Calculated properties

r²SCAN+rVV10 predicts that Pca21 HfO₂ with Se replacing 1.56% of the anions (zero stress, Hf₃₂O₆₃Se supercell, homogeneous switching via Pbcm with O atoms crossing the cation planes) (remark: this method missed its lab check; real films switch at far lower fields) has an E_c (intrinsic, max. path slope, forward) of 15.5 MV/cm and an intrinsic E_c from the steepest slope of the path (backward) of 15.5 MV/cm. PBEsol gives polar Pca2₁ HfO₂ containing Y on 6.25% of cation sites together with compensating O-site vacancies on 1.56% of O sites (biaxially strained (+2%) (001) film, single Hf₃₀Y₂O₆₃ SQS, coherent polarization reversal by exchange of the polar and nonpolar spacer layers) (remark: the same calculation in r2SCAN+rVV10 missed its lab check; probably an upper bound; real films switch at far lower fields) an E_c (intrinsic, max. path slope, forward) of 23.7 MV/cm and an intrinsic E_c from the steepest slope of the path (backward) of 33.8 MV/cm. r²SCAN+rVV10 gives polar orthorhombic ZrO₂ (space group 29) with a cation-site Ce fraction of 12.5% (Zr₂₈Ce₄O₆₄ SQS (one configuration), (001) film strained biaxially by 0%, collective polarization reversal, o-t-o path) (remark: this method missed its lab check; real films switch at far lower fields) an E_c (intrinsic, max. path slope, forward) of 7.0 MV/cm and an intrinsic E_c from the steepest slope of the path (backward) of 6.5 MV/cm. PBEsol gives wurtzite AlN with Mg on 16.7% of the cation sites and Hf on 16.7% of the cation sites ((0001) film at -3% biaxial strain, one quasi-random Al32Mg8Hf8N48 cell, uniform polarization reversal through the layered hexagonal structure) (remark: the same calculation in r2SCAN+rVV10 missed its lab check; real films switch at far lower fields) an E_c (intrinsic, max. path slope, forward) of 35.2 MV/cm and an intrinsic E_c from the steepest slope of the path (backward) of 34.5 MV/cm. LDA predicts that La/H co-substituted polar orthorhombic Hf₀.₅Zr₀.₅O₂, La at 6.25% of the cation sublattice and H at 3.12% of the anion sublattice (stress-free, single Hf₁₅Zr₁₅La₂O₆₂H₂ special quasirandom structure, collective polarization reversal through the Pbcm intermediate with oxygen crossing the cation planes) (remark: the same calculation in r2SCAN+rVV10 missed its lab check; real films switch at far lower fields) has an E_c (intrinsic, max. path slope, forward) of 16.4 MV/cm and an intrinsic E_c from the steepest slope of the path (backward) of 16.2 MV/cm. LDA gives polar orthorhombic (Pca21) Hf0.5Zr0.5O2 with Sn on 6.25% of the cation sites ((001) film at -2% biaxial strain, one quasi-random Hf15Zr15Sn2O64 cell, uniform polarization reversal through the tetragonal structure) (remark: the same calculation in r2SCAN+rVV10 missed its lab check; real films switch at far lower fields) an E_c (intrinsic, max. path slope, forward) of 14.7 MV/cm and an intrinsic E_c from the steepest slope of the path (backward) of 15.2 MV/cm. r2SCAN gives wurtzite Al₀.₆₇Sc₀.₃₃N with Si on 2.08% of the cation sites and C on 2.08% of the anion sites (zero stress, single Al₃₁Sc₁₆SiCN₄₇ SQS, homogeneous polarization switching via the nonpolar h-BN-like phase) (remark: the same calculation in r2SCAN+rVV10 missed its lab check; real films switch at far lower fields) an E_c (intrinsic, max. path slope, forward) of 14.3 MV/cm and an intrinsic E_c from the steepest slope of the path (backward) of 14.7 MV/cm. LDA gives polar Pca2₁ Hf₀.₅Zr₀.₅O₂ containing Zn on 3.12% of cation sites together with compensating O-site vacancies on 1.56% of O sites (Zr₁₆Hf₁₅ZnO₆₃ SQS (one configuration), (001) film strained biaxially by 0%, collective polarization reversal, o-t-o path) (remark: the same calculation in r2SCAN+rVV10 missed its lab check; real films switch at far lower fields) an E_c (intrinsic, max. path slope, forward) of 10.4 MV/cm and an intrinsic E_c from the steepest slope of the path (backward) of 9.7 MV/cm. PBEsol predicts that polar Pca2₁ HfO₂ containing Gd on 6.25% of cation sites together with compensating O-site vacancies on 1.56% of O sites ((001) film, +2% biaxial strain, Hf₃₀Gd₂O₆₃ SQS cell, homogeneous polarization switching via Pbcm with O crossing the cation planes) (remark: the same calculation in r2SCAN+rVV10 missed its lab check; real films switch at far lower fields) has an E_c (intrinsic, max. path slope, forward) of 17.3 MV/cm and an intrinsic E_c from the steepest slope of the path (backward) of 17.1 MV/cm. LDA predicts that Li-Nb co-doped wurtzite GaN with 4.17% Li and 4.17% Nb on the cation sites (zero stress, single Ga₄₄Li₂Nb₂N₄₈ SQS, homogeneous polarization switching via the nonpolar h-BN-like phase) (remark: the same calculation in r2SCAN+rVV10 missed its lab check; real films switch at far lower fields) has an E_c (intrinsic, max. path slope, forward) of 33.0 MV/cm and an intrinsic E_c from the steepest slope of the path (backward) of 31.1 MV/cm. LDA gives Mg-substituted polar orthorhombic HfO₂ with Mg on 3.12% of cation sites, having compensating vacancies on 1.56% and uncompensated vacancies on 1.56% of its O sites (at zero stress, one Hf₃₁MgO₆₂ SQS realization, spatially uniform switching, roles of polar and spacer layers exchanged) (remark: the same calculation in r2SCAN+rVV10 missed its lab check; real films switch at far lower fields) an E_c (intrinsic, max. path slope, forward) of 16.3 MV/cm and an intrinsic E_c from the steepest slope of the path (backward) of 10.8 MV/cm. PBEsol gives wurtzite GaN with Zn on 16.7% of the cation sites and Ti on 16.7% of the cation sites ((0001) film at +2% biaxial strain, one quasi-random Ga32Zn8Ti8N48 cell, uniform polarization reversal through the layered hexagonal structure) (remark: the same calculation in r2SCAN+rVV10 missed its lab check; real films switch at far lower fields) an E_c (intrinsic, max. path slope, forward) of 23.5 MV/cm and an intrinsic E_c from the steepest slope of the path (backward) of 23.2 MV/cm. r2SCAN predicts that wurtzite ZnO with Na on 8.33% of the cation sites and Al on 8.33% of the cation sites (stress-free, one quasi-random Zn40Na4Al4O48 cell, uniform polarization reversal through the layered hexagonal structure) (remark: the same calculation in r2SCAN+rVV10 missed its lab check; real films switch at far lower fields) has an E_c (intrinsic, max. path slope, forward) of 16.5 MV/cm and an intrinsic E_c from the steepest slope of the path (backward) of 16.8 MV/cm. r2SCAN predicts that Sr-substituted polar orthorhombic ZrO₂ with Sr on 3.12% of cation sites, having compensating vacancies on 1.56% and uncompensated vacancies on 3.12% of its O sites (at zero stress, one Zr₃₁SrO₆₁ SQS realization, spatially uniform switching, roles of polar and spacer layers exchanged) (remark: the same calculation in r2SCAN+rVV10 missed its lab check; real films switch at far lower fields) has an E_c (intrinsic, max. path slope, forward) of 7.7 MV/cm and an intrinsic E_c from the steepest slope of the path (backward) of 3.9 MV/cm. LDA predicts that Zn-Hf co-doped wurtzite Al₀.₆₇Sc₀.₃₃N with 4.17% Zn and 4.17% Hf on the cation sites (zero stress, single Al₂₈Sc₁₆Hf₂Zn₂N₄₈ SQS, homogeneous polarization switching via the nonpolar h-BN-like phase) (remark: the same calculation in r2SCAN+rVV10 missed its lab check; real films switch at far lower fields) has an E_c (intrinsic, max. path slope, forward) of 5.4 MV/cm and an intrinsic E_c from the steepest slope of the path (backward) of 4.4 MV/cm. PBEsol gives polar Pca2₁ Hf₀.₅Zr₀.₅O₂ containing Mg on 6.25% of cation sites together with compensating O-site vacancies on 3.12% of O sites ((001) film, +2% biaxial strain, Hf₁₅Zr₁₅Mg₂O₆₂ SQS cell, homogeneous polarization switching via Pbcm with O crossing the cation planes) (remark: the same calculation in r2SCAN+rVV10 missed its lab check; real films switch at far lower fields) an E_c (intrinsic, max. path slope, forward) of 26.0 MV/cm and an intrinsic E_c from the steepest slope of the path (backward) of 12.4 MV/cm. r2SCAN gives polar Pca2₁ ZrO₂ containing Ho on 6.25% of cation sites together with compensating O-site vacancies on 1.56% of O sites (at zero stress, one Zr₃₀Ho₂O₆₃ SQS realization, spatially uniform switching, roles of polar and spacer layers exchanged) (remark: the same calculation in r2SCAN+rVV10 missed its lab check; real films switch at far lower fields) an E_c (intrinsic, max. path slope, forward) of 7.5 MV/cm and an intrinsic E_c from the steepest slope of the path (backward) of 5.8 MV/cm. PBEsol gives Y/Cl co-substituted polar orthorhombic ZrO₂, Y at 6.25% of the cation sublattice and Cl at 3.12% of the anion sublattice (stress-free, single Zr₃₀Y₂O₆₂Cl₂ special quasirandom structure, collective polarization reversal through the Pbcm intermediate with oxygen crossing the cation planes) (remark: the same calculation in r2SCAN+rVV10 missed its lab check; real films switch at far lower fields) an E_c (intrinsic, max. path slope, forward) of 12.7 MV/cm and an intrinsic E_c from the steepest slope of the path (backward) of 12.4 MV/cm. LDA gives wurtzite GaN doped with 33.3% Lu on the cation sites (Ga₃₂Lu₁₆N₄₈ SQS (one configuration), (0001) film strained biaxially by -3%, homogeneous +P to -P or reverse switching through the layered hexagonal structure) (remark: the same calculation in r2SCAN+rVV10 missed its lab check; real films switch at far lower fields) an E_c (intrinsic, max. path slope, forward) of 45.3 MV/cm and an intrinsic E_c from the steepest slope of the path (backward) of 49.3 MV/cm. PBEsol gives polar orthorhombic (Pca21) HfO2 with Gd on 12.5% of the cation sites and F on 6.25% of the anion sites (stress-free, one quasi-random Hf28Gd4O60F4 cell, uniform polarization reversal with oxygen crossing the cation planes, through Pbcm) (remark: the same calculation in r2SCAN+rVV10 missed its lab check; real films switch at far lower fields) an E_c (intrinsic, max. path slope, forward) of 17.6 MV/cm and an intrinsic E_c from the steepest slope of the path (backward) of 17.2 MV/cm.